First-principles data

(100) O<sub>5</sub>RaSn<sub>2</sub> surface (C2/c) by HSE06, as a correction to r2SCAN -> ionization energy of the lowest-energy surface (HSE06) 4.20 eV, HSE06 electron affinity 1.26 eV
LaHfTaW2MoS10 (P21/m), (010) surface by HSE06, as a correction to r2SCAN+rVV10 -> ionization energy of the lowest-energy surface (HSE06) 2.75 eV, HSE06 electron affinity 1.62 eV
K2Sr8Te9 (R-3m), (0001) surface by HSE06, as a correction to r2SCAN+rVV10 -> ionization energy of the lowest-energy surface (HSE06) 1.61 eV, HSE06 electron affinity -0.89 eV
(001) Cd<sub>3</sub>InLiMgS<sub>9</sub>Zn<sub>3</sub> surface (Pm) by HSE06, as a correction to r2SCAN+rVV10 -> ionization energy of the lowest-energy surface (HSE06) 7.23 eV, HSE06 electron affinity 4.65 eV
Cd3As2S8 (P-4n2), (111) surface by HSE06, as a correction to r2SCAN+rVV10 (remark: about 0.6 eV more on a face of like energy) -> ionization energy of the lowest-energy surface (HSE06) 6.91 eV, HSE06 electron affinity 3.78 eV
(001) Ca<sub>4</sub>Li<sub>10</sub>NaNbS<sub>20</sub>Si<sub>4</sub> surface (I-42m) by HSE06, as a correction to r2SCAN+rVV10 (remark: from the mean of two faces 1.1 eV apart) -> ionization energy of the lowest-energy surface (HSE06) 6.59 eV, HSE06 electron affinity 3.95 eV
(010) ErS<sub>3</sub>TlZn surface (Cmcm) by HSE06, with the vacuum from r2SCAN+rVV10 (remark: 4f levels left out) -> ionization energy of the lowest-energy surface (HSE06) 4.94 eV
Ba4Sr3O2(O2)5 (I4/mmm), (001) surface by HSE06, as a correction to r2SCAN (remark: from the mean of two faces 0.3 eV apart; the crystal distorts in a learned potential) -> ionization energy of the lowest-energy surface (HSE06) 5.31 eV, HSE06 electron affinity 1.61 eV
(100) AlHgInS<sub>4</sub> surface (I-4) by HSE06, as a correction to r2SCAN+rVV10 (remark: a learned potential puts a cut that couldn't be used 0.06 J/m² lower) -> ionization energy of the lowest-energy surface (HSE06) 7.52 eV, HSE06 electron affinity 4.71 eV
CsK3SeS (R-3m), (0001) surface by HSE06, as a correction to r2SCAN -> ionization energy of the lowest-energy surface (HSE06) 2.77 eV, HSE06 electron affinity -0.12 eV
(0001) MoS<sub>8</sub>W<sub>3</sub> surface (P-6m2) by HSE06, as a correction to r2SCAN+rVV10 -> ionization energy of the lowest-energy surface (HSE06) 5.50 eV, HSE06 electron affinity 4.19 eV
(11-20) wurtzite AgI surface by HSE06, as a correction to r2SCAN+rVV10 -> ionization energy of the lowest-energy surface (HSE06) 6.36 eV, HSE06 electron affinity 3.83 eV
(010) BrCd<sub>5</sub>ClH<sub>2</sub>S<sub>5</sub> surface (Pmn2<sub>1</sub>) by HSE06, as a correction to r2SCAN+rVV10 (remark: edges about 2.0 eV higher on a face of like energy) -> ionization energy of the lowest-energy surface (HSE06) 8.24 eV, HSE06 electron affinity 5.90 eV
(101) Ac<sub>2</sub>O<sub>3</sub> surface (P4<sub>2</sub>/nmc) by HSE06, as a correction to r2SCAN -> ionization energy of the lowest-energy surface (HSE06) 5.46 eV, HSE06 electron affinity 1.80 eV
(001) Cd<sub>2</sub>GeS<sub>4</sub> surface (I-4) by HSE06, as a correction to r2SCAN+rVV10 (remark: about 0.8 eV more on a face of like energy) -> ionization energy of the lowest-energy surface (HSE06) 6.40 eV, HSE06 electron affinity 3.50 eV
CsY2CuTa4O14 (P21/c), (100) surface by HSE06, as a correction to r2SCAN -> ionization energy of the lowest-energy surface (HSE06) 2.87 eV, HSE06 electron affinity 0.23 eV
(100) Fr<sub>2</sub>O surface (Fd-3m) by HSE06, as a correction to r2SCAN+rVV10 -> ionization energy of the lowest-energy surface (HSE06) 2.85 eV, HSE06 electron affinity 1.11 eV
Cd3(SH)S2Cl (C2/c), (001) surface by HSE06, as a correction to r2SCAN+rVV10 (remark: about 1.0 eV less on a face of like energy) -> ionization energy of the lowest-energy surface (HSE06) 7.73 eV, HSE06 electron affinity 4.96 eV
(0001) GaInS<sub>2</sub>Se surface (P-3m1) by HSE06, as a correction to r2SCAN+rVV10 (remark: about 1.9 eV more on a face of like energy) -> ionization energy of the lowest-energy surface (HSE06) 5.72 eV, HSE06 electron affinity 3.68 eV
(100) AlGa<sub>2</sub>Hg<sub>2</sub>InS<sub>8</sub> surface (P2) by HSE06, as a correction to r2SCAN+rVV10 (remark: about 0.7 eV less on a face of like energy) -> ionization energy of the lowest-energy surface (HSE06) 7.48 eV, HSE06 electron affinity 4.68 eV
(101) Cs<sub>7</sub>SbTe<sub>2</sub> surface (Immm) by HSE06, as a correction to r2SCAN+rVV10 -> ionization energy of the lowest-energy surface (HSE06) 1.80 eV, HSE06 electron affinity 0.81 eV
(001) CrMoO<sub>8</sub>Ti surface (P2<sub>1</sub>/m) by HSE06, as a correction to r2SCAN+rVV10 -> ionization energy of the lowest-energy surface (HSE06) 9.61 eV, HSE06 electron affinity 6.52 eV
(10-14) BiKSe<sub>2</sub> surface (R-3m) by HSE06, as a correction to r2SCAN+rVV10 -> ionization energy of the lowest-energy surface (HSE06) 5.08 eV, HSE06 electron affinity 3.32 eV
(001) Cd<sub>2</sub>S<sub>4</sub>Sn surface (I-4) by HSE06, as a correction to r2SCAN+rVV10 -> ionization energy of the lowest-energy surface (HSE06) 6.46 eV, HSE06 electron affinity 4.00 eV
(11-20) Cd<sub>4</sub>HgTe<sub>5</sub> surface (R3m) by HSE06, as a correction to r2SCAN+rVV10 -> ionization energy of the lowest-energy surface (HSE06) 5.51 eV, HSE06 electron affinity 4.38 eV
Ra2SrTi2O7 (I4/mmm), (001) surface by HSE06, with the vacuum from r2SCAN -> ionization energy of the lowest-energy surface (HSE06) 3.63 eV, HSE06 electron affinity 0.20 eV
(001) Ba<sub>3</sub>O<sub>9</sub>RaSr surface (P4/nmm) by HSE06, with the vacuum from r2SCAN -> ionization energy of the lowest-energy surface (HSE06) 5.27 eV
Li6LuN3 (R-3m), (01-12) surface by HSE06, as a correction to r2SCAN -> ionization energy of the lowest-energy surface (HSE06) 2.88 eV, HSE06 electron affinity 1.37 eV
Th2FeNiSb2 (I-42d), (110) surface by HSE06, as a correction to r2SCAN+rVV10 -> ionization energy of the lowest-energy surface (HSE06) 3.64 eV, HSE06 electron affinity 2.81 eV
Sc4C3 (I-43d), (100) surface by HSE06, as a correction to r2SCAN+rVV10 -> ionization energy of the lowest-energy surface (HSE06) 3.19 eV, HSE06 electron affinity 2.22 eV
(101) Cd<sub>3</sub>Ge<sub>2</sub>HgS<sub>8</sub> surface (P-4) by HSE06, as a correction to r2SCAN+rVV10 -> ionization energy of the lowest-energy surface (HSE06) 7.08 eV, HSE06 electron affinity 4.21 eV
(110) AlCd<sub>2</sub>LiTe<sub>4</sub> surface (Pmn2<sub>1</sub>) by HSE06, as a correction to r2SCAN+rVV10 -> ionization energy of the lowest-energy surface (HSE06) 5.82 eV, HSE06 electron affinity 3.18 eV